Simulation summary

monoclinic zirconium dioxide, hydrogen in an interstitial position next to a lanthanum-on-zirconium substitution, charge +1, spin 1/2, about C1 symmetry, nucleus: Zr with 7 O at 2.01 to 2.37 Å, 2.13 Å from the atom with the most spin by HSE (remark: a lower, rearranged state exists; the isotropic part lacks core polarization) -> b(⁹¹Zr) (axial hf coupling, A∥ = a + 2b) -1.21 MHz